First-principles data

| Crystal | Symmetry | System | Method | Remark | Isotropic ²⁹Si hyperfine coupling a [MHz] | Axial ²⁹Si hyperfine coupling b (A∥ = a + 2b) [MHz] |
|---|---|---|---|---|---|---|
| sinoite (disilicon dinitride oxide) | - | B-vacancy pair (B_Si–V_N), charge -1, spin 1/2, about C1 symmetry, nucleus: Si with 1 O at 1.64 Å and 3 N at 1.71 to 1.75 Å, 4.84 Å from the atom with the most spin | PBEsol on HSE06 geometries | this charge is never the stable one; the isotropic part lacks core polarization | -26.6 | -1.67 |
| diamond cubic Si | Fd-3m | Ni on Si's site, charge +1, spin 1/2, about C3v symmetry, nucleus: Si with 4 Si at 2.35 to 2.37 Å, 3.92 Å from the atom with the most spin, mean of 3 alike | r2SCAN on HSE06 geometries | sensitive to the k-mesh; the isotropic part lacks core polarization | -21.1 | -4.92 |
| α-quartz silica | - | Zr-vacancy pair (Zr_Si–V_Si), charge -1, spin 1/2, about C1 symmetry, nucleus: Si with 4 O at 1.61 to 1.62 Å, 4.15 Å from the atom with the most spin | PBEsol on HSE06 geometries | the isotropic part lacks core polarization | -1.16 | -0.28 |
| 4H-silicon carbide | P63mc | C interstitial, 4H polytype, charge +1, spin 1/2, about C1 symmetry, nucleus: Si with 4 C at 1.82 to 1.87 Å, 1.82 Å from the atom with the most spin | r2SCAN on HSE06 geometries | the isotropic part lacks core polarization | -23.1 | -2.88 |
| β-silicon nitride | P63/m | Mg on the Si site, charge -1, spin 1/2, about Cs symmetry, nucleus: Si with 4 N at 1.64 to 1.77 Å, 3.52 Å from the atom with the most spin, mean of 2 alike | r2SCAN on HSE06 geometries | the isotropic part lacks core polarization | 4.05 | -0.38 |